Simulation summary

## In6N2P3As [Cm], Te substituting for As, 1 in 4
DFT (r2SCAN) results
lattice constant a: 6.907 Å
lattice constant b: 12.03 Å
lattice constant c: 6.890 Å
mean distance from the doped site to its 4 nearest neighbours: 2.894 Å
change in volume per atom: 1.215 %

## Sn₃TaS₂Se₆ [P3m1, #156], v_S⁰ (next to 3 Ta), periodic cell with 36 atoms
rev-vdW-DF2 results
density of states within about 0.4 eV of the Fermi level: 0.208 states/eV per atom

## MoTi₃C₄ [I4/mmm, #139], (100) surface plane, t_film = 10.7 Å
hybrid DFT (HSE06) results
calculated band gap: 0.00 eV

## AgRaPoF [P4/nmm, #129]
hybrid DFT (HSE06) results
calculated band gap: 1.30 eV